DFT results

We ran PBEsol on TbTe (space group Fm3̄m, #225) ((110) biaxial strain, ε = -1%) and found that its mean in-plane stress, positive in tension is -0.781 GPa.